First-principles data

crystal & symmetry & method & direct absorption edge (α = 1 μm⁻¹) [eV] & calculated onset energy in excess of the band gap E$_g$ [eV] & direct absorption edge (α = 10 μm⁻¹) [eV] & direct optical absorption coefficient α at λ = 589 nm [per μm] & photovoltaic efficiency limit of a 0.5 μm film from direct optical transitions [%] \\
\hline
Sr$_2$RhF$_7$ & P2$_1$/c, #14 & r²SCAN shifted to the HSE06 gap & 4.64 & 0.11 & 7.54 & 0.00 & 0.0 \\